Simulation summary

| crystal | functional | remark | result |
|---|---|---|---|
| the gas-phase dissociation IrOCl2⁻ → IrCl2 + O⁻ | ωB97M-V//ωB97X-D3(BJ) | not checked against measurements; unsure, as CCSD(T) disagrees | fragmentation energy at 0 K 5.41 eV |
| cyclo[CCCHCHCH](ads) → cyclo[CCCCHCH](ads) + H(ads) over Al-terminated RuAl (100) | r2SCAN+rVV10//rev-vdW-DF2 | not checked against measurements | reaction energy relative to isolated adsorbed species, without coadsorbate interactions 1.64 eV |